Computed values

Ga₂Al₂BP₅ in R3m, #160 by GFN1-xTB (tight binding) -> shear modulus (Hill average) 38.70 GPa, Young's modulus (Hill average) 100.1 GPa, elastic constant C11 130.7 GPa, elastic constant C12 61.56 GPa, elastic constant C13 44.35 GPa, elastic constant C33 165.2 GPa
SrGaTlS₄ in P4/nbm, #125 by MACE-MPA-0 (machine-learned potential) -> shear modulus (Hill average) 15.99 GPa, Young's modulus (Hill average) 40.75 GPa, elastic constant C11 45.31 GPa, elastic constant C12 21.64 GPa, elastic constant C13 12.44 GPa, elastic constant C33 94.71 GPa
Zr₄NiPd in P4/mmm, #123 by SevenNet-l3i5 (machine-learned potential) -> shear modulus (Hill average) 26.82 GPa, Young's modulus (Hill average) 75.16 GPa, elastic constant C11 163.0 GPa, elastic constant C12 99.90 GPa, elastic constant C13 113.1 GPa, elastic constant C33 167.2 GPa
copper thiogallate in Cc, #9 by r²SCAN -> shear modulus (Hill average) 38.48 GPa, Young's modulus (Hill average) 100.5 GPa, Poisson's ratio (Hill average) 0.305, longitudinal speed of sound in a polycrystal 5.582 km/s, transverse speed of sound in a polycrystal 2.955 km/s, elastic Debye temperature 371.1 K; vs lab value: CuGaS2 (I-42d): Debye temperature 356 K (limit T to 0 K)